WIrCoCu (F-43m), pressure: 2 GPa by r2SCAN -> atomic volume 13.2 Å3/atom
MgRuGa (Amm2) by r2SCAN -> cell length a 4.190 Å, b-axis lattice constant 3.223 Å, cell parameter along the c axis 13.13 Å, mass density 7.311 g/cc, mean distance to the closest neighbouring atom 2.627 Å